{"formula": "amorphous HfO2 film surface with an areal OH density of 6.7/nm²", "case": "reaction [C4H9S]* + MoCl5 → Cl* + [C4H9S]MoCl4 at a full inhibitor layer of butanethiol (bound by BuSH + OH* → C4H9S* + H2O; 3.3 per nm²), at a gas pressure of 10 Pa, in a 1.19 nm² simulation cell", "xc": "transition-state theory on HSE06-D3(BJ)//r²SCAN+rVV10", "remark": "not checked against measurements; an unconfirmed saddle; in the adsorbed product the ligand only bridges to the surface; one patch of a glass that a learned potential made; with estimated vibrations", "log10(k_rev/s⁻¹) at 400 °C": 8.7}
{"formula": "bare W(110)", "case": "reaction HfCp(NMe2)3 → C11H22HfN3* + H* (by C-H scission; HfCp(NMe2)3 = (cyclopentadienyl)tris(dimethylamido)hafnium) at a full inhibitor layer of thiophene (bound by thiophene → C4H4S*; 2.7 per nm²), 1.48 nm² cell, gas at 10 Pa", "xc": "transition-state theory on r²SCAN+rVV10", "remark": "not checked against measurements; a product has no bond to the surface, and might desorb; with estimated vibrations", "log10(k_rev/s⁻¹) at 250 °C": 9.6}
{"formula": "bare Mo(110)", "case": "reaction nPrCOOH → C4H7O* + O* + H* (in which further bonds part too; nPrCOOH = butanoic acid), 1.12 nm² cell, gas at 10 Pa", "xc": "transition-state theory on r²SCAN+rVV10", "remark": "this method missed its lab check on sticking probabilities; other bonds change too", "log10(k_rev/s⁻¹) at 250 °C": -16.5}
{"formula": "clean (100) surface of TiN", "case": "reaction MoCl5 → MoCl4* + Cl* at a full inhibitor layer of pivalic acid (bound by tBuCOOH → C5H9O2* + ½ H2; 3.9 per nm²), at a gas pressure of 10 Pa, in a 1.78 nm² simulation cell", "xc": "transition-state theory on r²SCAN+rVV10", "remark": "not checked against measurements; a product has no bond to the surface, and might desorb; an unconfirmed saddle; each molecule is taken to wait as the bound ion; the reference layer relaxed to a lower form; with estimated vibrations", "log10(k_rev/s⁻¹) at 400 °C": -0.5}
{"formula": "bare Ru(0001) slab", "case": "reaction Ru(EtCp)(dmpd) → C14H19Ru* + H* (by C-H scission; Ru(EtCp)(dmpd) = (2,4-dimethylpentadienyl)(ethylcyclopentadienyl)ruthenium) at a full inhibitor layer of acetic acid (bound by AcOH → C2H3O2* + ½ H2; 7.6 per nm²), less one molecule per cell,, at a gas pressure of 10 Pa, in a 1.57 nm² simulation cell", "xc": "transition-state theory on optB88-vdW//r²SCAN+rVV10", "remark": "not checked against measurements; a product has no bond to the surface, and might desorb; with estimated vibrations", "log10(k_rev/s⁻¹) at 250 °C": 7.2}